DFT results

LiBr in P63/mmc / PBE / cell parameter a 3.864 angstrom / cell length c 6.462 angstrom
cadmium(II) oxide (CdO) in F$\bar{4}$3m, magnesium-for-cadmium substitution ($\mathrm{Mg_{Cd}}$), 1-in-16 replacement / PBEsol / cell parameter a 5.016 angstrom / ⟨d$_{NN}$⟩ (dopant site, 4-fold coordination) 1.990 angstrom / relative change in volume per atom -1.886 %
Cd$_4$S$_3$Se in R$\bar{3}$m / PBEsol / cell parameter a 3.854 angstrom / cell length c 37.87 angstrom
SnSi$_3$ in R3m / PBE / cell parameter a 4.071 angstrom / cell length c 20.04 angstrom / ρ 3.515 g/cm3 / average nearest-neighbour interatomic distance 2.430 angstrom / shortest distance between non-H atoms 2.357 angstrom